According to MS2, HfZrTi2Ge8 (space group Pmm2, orthorhombic) (1/1 SL) has a density of states N(E) averaged over approximately E_F ± 0.4 eV of 0.341 states/eV per atom.